Formula; System; Method; Remark; log10 of the relative uptake rate on Ru(0001) versus AlN at 150 °C; log10 of the relative uptake rate on Ru(0001) versus AlN at 250 °C; log10 of the relative uptake rate on Ru(0001) versus AlN at 350 °C
bare Ru(0001) compared with AlN(0001) (0.75 ML NH2 and 0.25 ML NH3 on the top-layer Al sites); initial uptake of bis(cyclopentadienyl)ruthenium with no inhibitor, p_precursor = 10 Pa; transition-state theory on rev-vdW-DF2//r²SCAN+rVV10 (no better than guessing on published processes); "this method missed its lab check on sticking probabilities; first steps on ideal surfaces, not a film's selectivity; this approach missed its lab check on selectivity; uptake on Ru(0001) may be too high"; 39.5; 32.6; 27.9